Formula & Symmetry & Case & Theory & Remark & Formation energy with Fermi level in mid gap [eV] \\
\hline
BaY$_4$Si$_5$O$_{17}$ & P2$_1$/m & zirconium replacing yttrium ($\mathrm{Zr_{Y}}$), site 4f at 0.35 0.66 0.02, in the growth that favours it most & r2SCAN with HSE06 band edges & - & -0.55 \\
stannite CuZn$_2$InS$_4$ & - & magnesium replacing indium ($\mathrm{Mg_{In}}$), in the growth that favours it most & r2SCAN with HSE06 band edges & further charges may be stable & 0.23 \\